GeSe₂ (space group I4̄2d), point defect Bi_Ge, 1 out of 16
functional: LDA
remark: doubtful: it includes the strain energy of another functional's geometry
ΔE_sub: 1.4 eV

L21 GdCu₂In(110) slab, slab thickness = 4.6 Å
functional: HSE
electron work function: 3.1 eV

Ti₈CO₄ (space group P4̄m2), neutral point defect Tiᵢ, supercell size: 26 atoms
functional: GFN1-xTB (tight binding)
density of electronic states g(E) within roughly 0.4 eV on either side of the Fermi level: 2.054 states/eV per atom

GeP (space group R-3m)
functional: r2SCAN+D3(BJ)
a-axis length: 3.620 Å
lattice constant c: 22.85 Å
ρ: 3.981 g/cm³
mean nearest-neighbor separation: 2.334 Å
avg. distance from Ge to its 4 NNs: 2.361 Å
lab value: GeP (tetragonal high-pressure phase (distorted NaCl), quenched, I4mm): density 4.9 g/cm³ (X-ray density)

ordered SrAg₂In₁.₅Al₀.₅ (space group P4̄m2), neutral point defect Ag_In (4-fold site), 30-atom supercell, elemental reference states
functional: r2SCAN+SOC
remark: doubtful: it includes the strain energy of another functional's geometry
formation energy E_f: 0.6 eV

MgRh₂Si(110) slab (space group Fm3̄m), slab thickness = 4.2 Å
functional: HSE
electron work function: 4.2 eV

ordered In₀.₆₂₅Ga₀.₃₇₅Te₀.₃₇₅Se₀.₆₂₅ (space group P1), neutral point defect V_Se (site 2 of 5), 32-atom supercell, elemental reference states
functional: HSE06+D3(BJ)
remark: doubtful: it includes the strain energy of another functional's geometry
formation energy E_f: 3.1 eV

V₂IrTe₆ (space group C2/m)
functional: HSE
magnetic moment per atom: 0.4 Bohr magnetons per atom

Ag4Sn (space group I4/m), (101) surface, 3.5 Å film
functional: HSE
computed Eg: 0.0 eV

ordered TiTa₀.₇₅Nb₀.₂₅C₂ (space group C2/m), point defect P_C (site 2 of 4), doped with 6.25% phosphorus
functional: GGA-PBEsol
density of electronic states g(E) within roughly 0.4 eV on either side of the Fermi level: 0.322 states/eV per atom

ZrPdAs (space group P31m), Bi substituting for As (next to 3 Pd and 6 Zr), 1 in 9
functional: BLYP
remark: doubtful: the average over energy may be far from the value at the Fermi level itself, and can even change the other way
density of electronic states g(E) within roughly 0.4 eV on either side of the Fermi level: 0.615 states/eV per atom

YIn₂N₃ (space group Immm)
functional: PET-MAD-S 1.6 (machine-learned potential)
K0: 160 GPa

RbSbS₂ (space group P1̄), point defect N_S (site 4 of 4), 1 out of 16
functional: r2SCAN+D3(BJ)-ATM
net spin magnetic moment per cell: 1 μB
maximum site-projected spin moment: 0.370 μB

Sr₃MgHf₂Zr₂Sb₈ (space group C2/m)
functional: PET-OMat-S (machine-learned potential)
K0: 51 GPa

ordered Mg₀.₂₅Cd₀.₇₅S₀.₇₅Te₀.₂₅ (space group Cm), point defect As_Te (next to 3 Cd and 1 Mg), 1 out of 4
functional: PBEsol+D3
remark: doubtful: it includes the strain energy of another functional's geometry
ΔE_sub: 1.1 eV

Mg8In3 (space group C2/m), (110) surface, 8.1 Å film
functional: LDA
remark: doubtful: it includes the strain energy of another functional's geometry
surface energy per unit area: 0.9 J m⁻²

ordered Ga₀.₅Al₀.₅P₀.₈₇₅As₀.₁₂₅ (space group Cm), point defect C_P (site 6 of 7), 1 out of 21
functional: HSE
computed largest spacing between adjacent energy levels near the Fermi level: 2.070 eV
computed E_gap (HOMO-LUMO): 0.000 eV

MgAg₂SiS₄ (space group I4̄2m), neutral point defect Ag_Mg, 32-atom supercell, elemental reference states
functional: GGA-PBEsol
formation energy E_f: 2.9 eV

AgAuS (space group P21/m)
functional: DD-RSH-CAM
computed largest spacing between adjacent energy levels near the Fermi level: 1.327 eV
computed E_gap (HOMO-LUMO): 1.327 eV

HfAu5Zn4 (space group P4/mmm), (110) surface, 4.4 Å film
functional: HSE
electron work function: 4.2 eV

ordered In₀.₈₇₅Ga₀.₁₂₅Se (space group Cm)
functional: HSE12s+SOC
me*: 0.13 m0

Y₃Sc₅N₈ (space group C2/m), neutral point defect Scᵢ, 32-atom supercell, elemental reference states
functional: HSE
remark: doubtful: it includes the strain energy of another functional's geometry
formation energy E_f: 6.0 eV

BaVF₆ (space group R3̄)
functional: WC
remark: doubtful: it includes the strain energy of another functional's geometry
E_form: -3.4 eV/atom

Sc₂ZrGa₂ (space group P4/mbm), point defect Zn_Ga, 1 out of 12
functional: GGA-PBEsol
density of electronic states g(E) within roughly 0.4 eV on either side of the Fermi level: 1.057 states/eV per atom